DFT results

According to r2SCAN, Pb2MgTeO6 (R-3) has a formation energy of -1.62 eV per atom.
At the r2SCAN level, MgBeSi (P4/nmm) shows a formation energy of 0.01 eV per atom.
According to r²SCAN+U+rVV10, CrBr₂ (C2/m) has a formation energy of -0.96 eV per atom. When it is measured, the formation enthalpy is -302.1 kJ/mol (monoclinic, 298 K).
At the r²SCAN+rVV10 level, Na3WO3F3 (R3) shows a formation energy of -2.74 eV per atom.
At the r2SCAN level, LiSi₂BO₆ (C2) shows a formation energy of -2.81 eV per atom.
At the PBE level, Sc₄Ir₅In (R3̄m) shows a formation energy of -0.86 eV per atom.
According to r2SCAN, Ru₈B₇P (C2) has a formation energy of -0.35 eV per atom.
According to r2SCAN, EuPt₅H₃ (P6mm) has a formation energy of -0.34 eV per atom.
At the r2SCAN level, Li₂CoFeO₄ (P2/m) shows a formation energy of -1.79 eV per atom.
At the PBE level, TiMo₂N₃ (P6₃/mmc) shows a formation energy of -0.76 eV per atom.
According to r2SCAN, Ti3Co4SnSi2 (P3m1) has a formation energy of -0.58 eV per atom.
At the r2SCAN level, LiTaSe₂ (R3m) shows a formation energy of -1.13 eV per atom.
According to r2SCAN, Cu₇O₈ (Cmmm) has a formation energy of -0.68 eV per atom.
According to r²SCAN+rVV10, NaAu2P3 (C2/c) has a formation energy of -0.32 eV per atom.
According to r²SCAN+rVV10, CuC₂NH₂I (P1̄) has a formation energy of -0.05 eV per atom.
According to r2SCAN, Zr₃Os₅Be (P6̄2m) has a formation energy of -0.23 eV per atom.
According to r2SCAN, KPF6 (Immm) has a formation energy of -3.01 eV per atom. Experimentally, KPF6 (phase not stated) has a formation enthalpy of -2337 kJ/mol.
At the r2SCAN level, Rh2O3 (Ia-3) shows a formation energy of -0.76 eV per atom. Experimentally, Rh2O3 (phase not stated) has a formation enthalpy of -383 kJ/mol, or -0.7939 eV/atom (298 K).
According to r2SCAN, LaGdI5Br (P1) has a formation energy of -1.76 eV per atom.
At the r2SCAN level, V₂IrN (P6̄m2) shows a formation energy of -0.84 eV per atom.
According to r2SCAN, TiRhAs (F4̄3m) has a formation energy of -1.01 eV per atom.
According to r2SCAN, CuSi2P3 (Cc) (no spin) has a formation energy of -0.28 eV per atom.
According to r²SCAN+rVV10, KLaPt₂O₆ (C2/m) has a formation energy of -1.52 eV per atom.
At the PBE level, PrZn (Cmcm) shows a formation energy of -0.27 eV per atom.
According to r2SCAN, Cu₂MgO₄ (P4₂/m) has a formation energy of -1.15 eV per atom.
At the r2SCAN level, Zr₃Co (Cmcm) shows a formation energy of -0.14 eV per atom.
According to PBE+U, Ac₂NiPdO₆ (R3̄) has a formation energy of -2.36 eV per atom.
At the r2SCAN level, Li2CaMgC4N2 (Cm) shows a formation energy of -0.41 eV per atom.
At the r2SCAN level, Li₃CuCl₄ (I4̄2m) shows a formation energy of -1.69 eV per atom.
According to r²SCAN+rVV10, Pb5Te4Se (I4/mmm) has a formation energy of -0.51 eV per atom.
At the PBE level, Mn3S16 (P-1) shows a formation energy of -0.21 eV per atom.
At the r2SCAN level, irarsite (IrAsS) (P2₁3) shows a formation energy of -0.70 eV per atom.